Formula  Symmetry  Theory  Calculated VBM–CBM gap [eV]
YIrPtSi2  #129  hybrid DFT (HSE06)  0.00
Rh6CoNiAl8  #139  v2-sregTM  0.00